Simulation summary

ordered Mg0.8Zn0.2O (I4/mmm), at 3 GPa by r2SCAN -> average volume per atom 9 Å3/atom
TaNbCu3Ag3 (P4mm) by PBEsol -> average volume per atom 15 Å3/atom
Ba2Mg4P2SbAs (I4mm) by SevenNet-l3i5 (machine-learned potential) -> average volume per atom 31 Å3/atom
Mg2Ba3As4 (C2/m) by PBEsol -> average volume per atom 29 Å3/atom
InPd2Mn (Fm-3m) by PBEsol -> average volume per atom 16 Å3/atom
In2CoSc3 (P4/mmm), +2.4% biaxial strain in the (110) plane by PET-OMat-S (machine-learned potential) -> average volume per atom 21 Å3/atom
In3As2Sb (P3m1) by PBEsol -> average volume per atom 30 Å3/atom
Ni2AgGe (P4/mmm) by N12 (remark: doubtful: it relaxed to a cell whose proportions differ from the given one's by over 8%) -> average volume per atom 13 Å3/atom
SnAlAgS4 (I-4) by r2SCAN -> average volume per atom 24 Å3/atom
SnSi7 (P3m1), +2.4% biaxial strain in the (0001) plane by GFN1-xTB (tight binding) -> average volume per atom 24 Å3/atom
Pt2CuAl (P4/mmm) by PET-OMAD-S (machine-learned potential) -> average volume per atom 14 Å3/atom
ordered NbW0.5Mo4.5 (Immm) by r2SCAN+SOC -> average volume per atom 16 Å3/atom